First-principles data

Formula; Symmetry; Case; Method; Remark; ΔE above the r2SCAN lowest-energy site, where Cl has 3 Al, 3 Ti and 5 N neighbors and host N is displaced off its lattice sites, excluding ZPE [eV]
tetragonal AlTiN2; I41/amd, no. 141; Cl in an interstitial position (Cl_i), metastable kick-out configuration, Cl on an N site with that N pushed out, coordinated by 3 Al, 3 Ti and 5 N, N relaxed off-lattice, 0.24 Å from nearest ideal N site; PBEsol on rescaled r²SCAN geometries; "not checked against measurements; the small cell strains the interstitial, raising its energy"; 0.06